ordered Sn0.25Ge0.75Se (Pm, No. 6) by r²SCAN + spin-orbit coupling => valence-band spin splitting 18 meV, SOC-induced conduction-band spin splitting 45 meV
C11H15N3O4S (P-1) by r²SCAN + spin-orbit coupling => valence-band spin splitting 0.00 meV, valence-band spin-splitting coefficient α 0.00 eV Å, SOC-induced conduction-band spin splitting 0.00 meV, CB spin-splitting coefficient α 0.00 eV Å
Y3Si2O6Cl5 (C2/m, No. 12) by r²SCAN + spin-orbit coupling => valence-band spin splitting 0.00 meV, valence-band spin-splitting coefficient α 0.00 eV Å, SOC-induced conduction-band spin splitting 0.00 meV, CB spin-splitting coefficient α 0.00 eV Å
anti-La2O3-type Mg3Sb2 by r²SCAN + spin-orbit coupling => valence-band spin splitting 0.00 meV, valence-band spin-splitting coefficient α 0.00 eV Å, SOC-induced conduction-band spin splitting 0.00 meV, CB spin-splitting coefficient α 0.00 eV Å
InHgKCl6 (P-31c, No. 163) by r²SCAN + spin-orbit coupling => valence-band spin splitting 0.00 meV, valence-band spin-splitting coefficient α 0.00 eV Å, SOC-induced conduction-band spin splitting 0.00 meV, CB spin-splitting coefficient α 0.00 eV Å
CdLiCsO2 (C2/m, No. 12) by r²SCAN + spin-orbit coupling => valence-band spin splitting 0.00 meV, valence-band spin-splitting coefficient α 0.00 eV Å, SOC-induced conduction-band spin splitting 0.00 meV, CB spin-splitting coefficient α 0.00 eV Å
Rb2HAsO4·2H2O (P21/c) by r²SCAN + spin-orbit coupling => valence-band spin splitting 0.00 meV, valence-band spin-splitting coefficient α 0.00 eV Å, SOC-induced conduction-band spin splitting 0.00 meV, CB spin-splitting coefficient α 0.00 eV Å
PdS2 (P21/c, No. 14) by r²SCAN + spin-orbit coupling => valence-band spin splitting 0.00 meV, valence-band spin-splitting coefficient α 0.00 eV Å, SOC-induced conduction-band spin splitting 0.00 meV, CB spin-splitting coefficient α 0.00 eV Å
RbKHgSe (F-43m) by r²SCAN + spin-orbit coupling => valence-band spin splitting 0.00 meV, valence-band spin-splitting coefficient α 0.08 eV Å, SOC-induced conduction-band spin splitting 6 meV, CB spin-splitting coefficient α 0.24 eV Å
C2H8CdN4O8Re2S2 (P-1) by r²SCAN + spin-orbit coupling => valence-band spin splitting 0.00 meV, valence-band spin-splitting coefficient α 0.00 eV Å, SOC-induced conduction-band spin splitting 0.00 meV, CB spin-splitting coefficient α 0.00 eV Å
ZnK4Cl6 (R-3c, No. 167) by r²SCAN + spin-orbit coupling => valence-band spin splitting 0.00 meV, valence-band spin-splitting coefficient α 0.00 eV Å, SOC-induced conduction-band spin splitting 0.00 meV, CB spin-splitting coefficient α 0.00 eV Å
KAg2Zn2Cl7 (R32) by r²SCAN + spin-orbit coupling => valence-band spin splitting 0.00 meV, SOC-induced conduction-band spin splitting 0.00 meV